Calculated properties

gas-phase dissociative electron attachment e⁻ + AsH2(SMe) → AsH(SMe)⁻ + H | r²SCAN-D4//ωB97X-D3(BJ) (remark: not checked against measurements) | 0 K thermochemical limit for the reaction: 1.48 eV
e + PF5 → F + PF4+ + 2e (dissociative ionization, gas phase) | PBE0-D3(BJ)//ωB97X-D3(BJ) (remark: not checked against measurements) | 0 K thermochemical limit for the reaction: 13.06 eV
gas-phase dissociative electron attachment e⁻ + Si(O)MeCl → Si(O)Me⁻ + Cl | r²SCAN-D4//ωB97X-D3(BJ) (remark: not checked against measurements) | 0 K thermochemical limit for the reaction: 2.82 eV
gas-phase dissociative electron attachment e⁻ + GeH2(py) → GeH(py)⁻ + H, py: pyridine | PBE0-D3(BJ)//ωB97X-D3(BJ) (remark: not checked against measurements) | 0 K thermochemical limit for the reaction: 1.98 eV
gas-phase dissociative ionization e⁻ + GaEtCl → GaEt + Cl⁺ + 2 e⁻ | ωB97M-V//ωB97X-D3(BJ) (remark: not checked against measurements) | 0 K thermochemical limit for the reaction: 15.98 eV
the gas-phase dissociative ionization e⁻ + MoOCl(OiPr) → MoCl(OiPr) + O⁺ + 2 e⁻ | B2GP-PLYP-D3(BJ)//ωB97X-D3(BJ) (remark: not checked against measurements) | 0 K thermochemical limit for the reaction: 20.61 eV
gas-phase ion-pair formation e⁻ + Ga(tBu) → Ga⁺ + tBu⁻ + e⁻ | CCSD(T)//ωB97X-D3(BJ) (remark: not checked against measurements) | 0 K thermochemical limit for the reaction: 8.22 eV
gas-phase dissociative ionization e⁻ + CrO2Me2 → CrO2Me⁺ (rearranged) + CH3 + 2 e⁻ | ωB97M-V//ωB97X-D3(BJ) (remark: not checked against measurements; unsure, as CCSD(T) disagrees; the double hybrid and the other functionals disagree) | 0 K thermochemical limit for the reaction: 9.84 eV
gas-phase dissociative ionization e⁻ + InMe(OH) → InMe⁺ + OH + 2 e⁻ | B2GP-PLYP-D3(BJ)//ωB97X-D3(BJ) (remark: not checked against measurements) | 0 K thermochemical limit for the reaction: 9.74 eV
gas-phase ion-pair formation e⁻ + Al(C5Me5)Me2 → AlMe2⁺ + C5Me5⁻ + e⁻ | B2GP-PLYP-D3(BJ)//ωB97X-D3(BJ) (remark: not checked against measurements) | 0 K thermochemical limit for the reaction: 8.08 eV
OH⁻ formation from gaseous As(OH)2 by electron-induced ion-pair dissociation, leaving As(OH)⁺ | B2GP-PLYP-D3(BJ)//ωB97X-D3(BJ) (remark: not checked against measurements) | 0 K thermochemical limit for the reaction: 10.13 eV
fragmentation of a free Al(OSiH3) molecule into Al⁺ + SiH3O⁻ by inelastic electron scattering | r²SCAN-D4//ωB97X-D3(BJ) (remark: not checked against measurements) | 0 K thermochemical limit for the reaction: 8.76 eV